Calculated properties

r2SCAN run on La1 Mn1 Rh1 Si2 [I-4m2] finished: Curie–Weiss θ = -201 K